We ran transition-state theory on optB88-vdW//r²SCAN+rVV10 on the reaction O-[C5H13O2Si]* + RuCp2 → O-Ru(C5H5)* + [C5H13O2Si]C5H5 (RuCp2 = bis(cyclopentadienyl)ruthenium) at a full inhibitor layer of trimethoxy(propyl)silane (bound by Si(nPr)(OMe)3 + H* → SiC5H13O2* + CH4O; 2.8 per nm²) on a-SiO2 slab with 4.1 surface OH per nm² (in-plane cell area 1.45 nm², pressure of the gas 10 Pa) (remark: not checked against measurements; from a constrained structure, not a true saddle; one patch of a glass that a learned potential made; the final products' energy is unknown; the slab has a lower form; with estimated vibrations) and found that its common logarithm of the net per-site reaction rate in s⁻¹ at 150 °C, competition from other reactions ignored is -55.0, its common logarithm of the net per-site reaction rate in s⁻¹ at 250 °C, competition from other reactions ignored is -44.7 and its common logarithm of the net per-site reaction rate in s⁻¹ at 350 °C, competition from other reactions ignored is -37.6.

When an O atom (bonded to 2 In and 1 Ga at 1.83 to 2.30 Å) in a-InGaZnO4 (cooling rate 270 K/ps) (defect-free quenched configuration #4) is calculated with HSE06 on r²SCAN geometries (remark: such values missed their lab check; a learned potential made the glass), the ¹⁷O quadrupolar coupling constant C_Q is 5.62 MHz.